Simulation summary

* RhTa7Nb7TcO40(110) surface (Cm): r2SCAN (remark: may be polar) γ_surf 0.8 J/m²
* NdNi2Si2 (neodymium nickel silicide) (I4/mmm), (001) surface plane, non-spin-polarized: r2SCAN γ_surf 1.7 J/m²
* Hf-Fe-Sn compound HfFeSn (F-43m), (110) surface plane: r2SCAN γ_surf 1.6 J/m²
* CrB-type HfAl(112) surface: r2SCAN γ_surf 2.0 J/m²
* Ca-Pd compound CaPd5 (P6/mmm), (21-31) surface plane: r2SCAN γ_surf 1.4 J/m²
* Li-Au-In compound LiAuIn2 (Fm-3m), (111) surface plane: r2SCAN+rVV10 (remark: perhaps lowered by a distortion) γ_surf 0.6 J/m²
* CoAlF6 (Fm-3m), (100) surface: r2SCAN γ_surf 0.9 J/m²
* Tb-Ni-In compound TbNiIn (P-62m), (11-21) surface plane, non-spin-polarized: r2SCAN γ_surf 1.2 J/m²
* Zr-V-Re compound Zr2VRe3 (R-3m), (11-23) surface plane: r2SCAN γ_surf 3.0 J/m²
* Th-Au-Sn compound Th3Au4Sn4 (I-42m), (112) surface plane: r2SCAN (remark: may be polar) γ_surf 1.1 J/m²
* Mg8Zn3GaSe12 (Cm), (30-1) surface: r2SCAN (remark: may be polar) γ_surf 0.5 J/m²
* Zr3Pt2CuIn2Sb(001) surface (I-4m2): r2SCAN γ_surf 1.9 J/m²
* Li-Hf-Al compound LiHfAl2 (Fm-3m), (111) surface plane: PBEsol γ_surf 1.3 J/m²
* MnFe3N4 (manganese iron nitride) (P-43m), (221) surface plane: r2SCAN γ_surf 1.5 J/m²
* MgCdAs4 (Pc), (001) surface: r2SCAN γ_surf 0.4 J/m²
* Tl2WO6 (thallium tungsten oxide) (Aea2), (111) surface plane: r2SCAN γ_surf 0.5 J/m²
* Nb9O21(PO4) (C2), (10-1) surface plane: r2SCAN γ_surf 1.0 J/m²
* Y5GaSiS3(301) surface (Cm): r2SCAN γ_surf 0.8 J/m²
* LiSr2SbTe(10-12) surface (P63/mmc): r2SCAN+rVV10 γ_surf 0.7 J/m²
* HfSe (hafnium selenide) (I41md), (101) surface plane: r2SCAN+rVV10 γ_surf 1.8 J/m²
* Hf6Ge11 (hafnium germanide) (P1), (10-1) surface plane: r2SCAN γ_surf 1.5 J/m²
* SrSc3InO2 (strontium scandium indium oxide) (P4/nmm), (001) surface plane: r2SCAN γ_surf 0.4 J/m²
* ScWB3 (Cmcm), (151) surface: r2SCAN γ_surf 2.9 J/m²
* CsPd2P4 (cesium palladium phosphide) (I4/mmm), (111) surface plane: r2SCAN γ_surf 0.4 J/m²
* Ba2Pt3Ge3 (barium platinum germanide) (P63/mcm), (10-11) surface plane: r2SCAN+rVV10 (remark: may be polar) γ_surf 0.6 J/m²
* In2Sn7Te10 (P4/mmm), (001) surface: r2SCAN+rVV10 γ_surf 0.3 J/m²
* Y-Os-Be-Al compound YOs3Be2Al6 (P6/mmm), (0001) surface plane: r2SCAN γ_surf 1.8 J/m²
* HgZn2GaAsSe3(010) surface (Pmm2): r2SCAN+rVV10 γ_surf 0.4 J/m²
* Sc2V2O7 (scandium vanadium oxide) (Fd-3m), (110) surface plane: r2SCAN γ_surf 1.0 J/m²
* MgSnP2 (I-42d), (100) surface: r2SCAN γ_surf 0.9 J/m²
* Be3GePN5(10-3) surface (C2): r2SCAN γ_surf 2.3 J/m²
* TaMo5HTe8(100) surface (P-1): r2SCAN γ_surf 0.3 J/m²